First-principles data

formula; symmetry; case; theory; result
Ca₂Rh₃Pt; R3̄m; calcium-site barium (Ba_Ca), 1 in 8; HSE; density of electronic states g(E) within roughly 0.4 eV on either side of the Fermi level 0.515 states/eV per atom
La3CSb; Pm-3m; -; HSE; bulk modulus 68 GPa
Co3PtCu8Al2; Pm; -; EAM (force field); bulk modulus 122 GPa
rock-salt HfC; -; hafnium-site bismuth (Bi_Hf), 1 in 16; GGA-PBEsol; ΔE_sub 8.01 eV